ωB97M-V without VV10//ωB97X-D3(BJ) predicts that gaseous TiF2(NMe2) (name: (dimethylamido)difluorotitanium) has a molecular dipole moment of 2.84 D.